{"compound": "Ti2CoCu(110) surface", "space_group": "Fm-3m, #225", "system": "6.3 Å film", "method": "r2SCAN meta-GGA", "surface energy [J/m^2]": 1.85}
{"compound": "V2Sn(101) surface", "space_group": "I4/mmm, #139", "system": "12.1 Å film", "method": "GGA-PBEsol", "surface energy [J/m^2]": 2.17}
{"compound": "Ta2MnFe", "space_group": "P4/mmm", "system": "(110) surface, 6.4 Å film", "method": "GGA-PBEsol", "surface energy [J/m^2]": 2.90}
{"compound": "La3ZnN(11-20) surface", "space_group": "R-3c, #167", "system": "7.0 Å film", "method": "SevenNet-l3i5 (machine-learned potential)", "surface energy [J/m^2]": 0.32}
{"compound": "WSnF5", "space_group": "C2/c", "system": "(100) surface, 8.4 Å film", "method": "DFT-LDA", "remark": "doubtful: it includes the strain energy of another functional's geometry", "surface energy [J/m^2]": 0.01}
{"compound": "Fe2CoNi3(10-10) surface", "space_group": "P-3m1, #164", "system": "8.5 Å film", "method": "r2SCAN meta-GGA", "remark": "doubtful: it includes the strain energy of another functional's geometry", "surface energy [J/m^2]": 2.40}
{"compound": "B-Ta2O5(001) surface", "space_group": "C2/c, #15", "system": "13.4 Å film", "method": "PET-OMAD-S (machine-learned potential)", "surface energy [J/m^2]": 1.69}
{"compound": "Mn2FeNi(100) surface", "space_group": "I-4m2, #119", "system": "7.0 Å film", "method": "r2SCAN meta-GGA", "remark": "doubtful", "surface energy [J/m^2]": 1.60}
{"compound": "BeZnSn2As4", "space_group": "I-42m", "system": "(100) surface, 14.4 Å film", "method": "GGA-PBEsol", "surface energy [J/m^2]": 0.91}
{"compound": "Ca4PbTe5(100) surface", "space_group": "I4/mmm, #139", "system": "4.5 Å film", "method": "GGA-PBEsol", "surface energy [J/m^2]": 0.49}
{"compound": "PdAu2Sn6(100) surface", "space_group": "C2/m, #12", "system": "20.2 Å film", "method": "HSE12s", "remark": "doubtful: it includes the strain energy of another functional's geometry", "surface energy [J/m^2]": 0.65}
{"compound": "Ca5LaN4(100) surface", "space_group": "C2/m, #12", "system": "7.6 Å film", "method": "r2SCAN+SOC", "surface energy [J/m^2]": 0.64}
{"compound": "Co4Zn(100) surface", "space_group": "I4/m, #87", "system": "8.3 Å film", "method": "GGA-PBEsol", "surface energy [J/m^2]": 2.54}
{"compound": "Ba2Cu2Cd2S5", "space_group": "C2/m", "system": "(100) surface, 6.6 Å film", "method": "BEEF-vdW", "remark": "doubtful: it includes the strain energy of another functional's geometry", "surface energy [J/m^2]": 0.53}
{"compound": "SrRu2GeAs", "space_group": "I4mm", "system": "(100) surface, 6.3 Å film", "method": "r2SCAN+rVV10", "surface energy [J/m^2]": 1.85}
{"compound": "Sc2SiSe(11-20) surface", "space_group": "R-3m, #166", "system": "7.6 Å film", "method": "DFT-LDA", "remark": "doubtful: it includes the strain energy of another functional's geometry", "surface energy [J/m^2]": 1.46}
{"compound": "Pd4CuSn(010) surface", "space_group": "C2/m, #12", "system": "8.6 Å film", "method": "SOGGA", "remark": "doubtful: it includes the strain energy of another functional's geometry", "surface energy [J/m^2]": 1.82}
{"compound": "MgSbSe2I", "space_group": "C2/m", "system": "(010) surface, 8.1 Å film", "method": "HSE06 hybrid DFT", "surface energy [J/m^2]": 0.29}
{"compound": "ZrTiC2(11-20) surface", "space_group": "R-3m, #166", "system": "6.4 Å film", "method": "HSE06 hybrid DFT", "remark": "doubtful: it includes the strain energy of another functional's geometry", "surface energy [J/m^2]": 3.35}
{"compound": "AuAg3In(11-20) surface", "space_group": "R3m, #160", "system": "5.9 Å film", "method": "HSE06 hybrid DFT", "remark": "doubtful: it includes the strain energy of another functional's geometry", "surface energy [J/m^2]": 0.68}
{"compound": "SrCo2Sb2(101) surface", "space_group": "I4/mmm, #139", "system": "8.0 Å film", "method": "MACE-MPA-0 (machine-learned potential)", "surface energy [J/m^2]": 0.76}
{"compound": "BeZn2SSe2(100) surface", "space_group": "Imm2, #44", "system": "5.7 Å film", "method": "HSE06 hybrid DFT", "surface energy [J/m^2]": 0.42}
{"compound": "Zr2Sn", "space_group": "Pnma", "system": "(001) surface, 18.2 Å film", "method": "PET-MAD-S 1.6 (machine-learned potential)", "surface energy [J/m^2]": 1.81}
{"compound": "IrPTe", "space_group": "Pmn21", "system": "(010) surface, 4.9 Å film", "method": "SevenNet-l3i5 (machine-learned potential)", "surface energy [J/m^2]": 1.05}